First-principles data

Crystal  Space group  System  Method  Result
sapphire (aluminum oxide)  -  Si(Al)–C(Al), charge 0, atom: Al with 6 O at 1.86 to 2.19 Å and 1 C at 2.10 Å, 2.1 Å from the defect  r2SCAN  ground-state Bader charge of Al 2.50 e; change in Al Bader charge relative to the perfect crystal -0.01 e
wurtzite aluminum nitride  P6₃mc  Ti(Al)–Mg(Al), q = 0  r2SCAN  Bader charge on a single Al atom at 3.8 Å from the defect centre 2.40 e; Bader charge on a single Al atom at 4.1 Å from the defect centre 2.40 e; Bader charge on a single N atom at 4.4 Å from the defect centre -2.40 e; average net Bader charge of 2 aluminum atoms at a distance of 4.4 Å from the defect centre 2.40 e; average net Bader charge of 2 aluminum atoms at a distance of 4.5 Å from the defect centre 2.40 e